DFT results

Crystal  Space group  System  Theory  Remark  Result
MgIrRhAl  F-43m  Ir_Mg^0, 32-atom simulation cell  r2SCAN+D3(BJ)-ATM  -  N(E) within ~0.4 eV of EF 0.345 states/eV per atom
In3Ga2ScN6  Pmm2  -  BLYP  -  theoretical energy gap 0.98 eV
Nb2Rh  I4/mcm  (101) surface, film thickness 8.0 Å  DFT (r2SCAN)  -  ⟨dNN⟩ 2.599 angstrom; separation of the film's two opposite outermost atomic planes 6.316 angstrom; shortest interatomic distance 2.531 angstrom
HfPb5O8  P1  middle pair  DD-RSH-CAM+SOC  doubtful: the cells may differ in a second way, such as a distortion that only some of them made, so their differences needn't come from the stated change  theoretical widest band gap in the vicinity of the Fermi level 3.095 eV; theoretical occupied-unoccupied gap 3.095 eV
Mg4Co  C2/c  (001) surface, film thickness 7.8 Å  DFT (LDA)  -  workfunction 2.89 eV
SrHN  Cmcm  -  hybrid DFT (HSE06)  -  V/N 15.0 Å^3/atom
Ba5Sr4Mg  P4/mmm  -  SevenNet-l3i5 (machine-learned potential)  -  E_f -0.03 eV/atom
Mg4AuSn  R-3m  Ga_Mg (10-fold site), 1 in every 16 substituted  r2SCAN+rVV10  -  N(E) within ~0.4 eV of EF 0.352 states/eV per atom
Ti2NbTa2C5  R-3m  W_Ti, 1 in every 8 substituted  DFT-PBEsol  -  energy of substitution 1.58 eV
CdSn4Se5  I4/m  (100) surface, film thickness 18.6 Å  DFT-PBEsol  -  surface energy 0.38 J m⁻²
In3Al2P2As3  Imm2  (100) surface, film thickness 8.2 Å  DFT (LDA)  -  VBM depth below vacuum 5.24 eV
Ag4Au4Al  Cm  -  DFT (r2SCAN)  -  V/N 17.1 Å^3/atom
TiNb2Mo5  I4/mmm  -  DFT-PBEsol  -  N(E) within ~0.4 eV of EF 0.782 states/eV per atom; Voigt–Reuss–Hill shear modulus 79.79 GPa; isotropic Young's modulus in the Voigt–Reuss–Hill (VRH) scheme 214.8 GPa; C11 390.2 GPa; C12 152.0 GPa; C13 154.5 GPa
Sc6ZnBi2  P-62m  (10-10) surface, film thickness 6.7 Å  DFT (LDA)  -  workfunction 3.67 eV
Sc2Rh5ZnB2  P4/mbm  Ga_B, 1 in every 8 substituted  SOGGA11  -  N(E) within ~0.4 eV of EF 0.380 states/eV per atom
LaPtAs  P6_3/mmc  B_i^0, relative to the pure elements, supercell of 24 atoms  DFT-PBEsol  -  formation energy 1.96 eV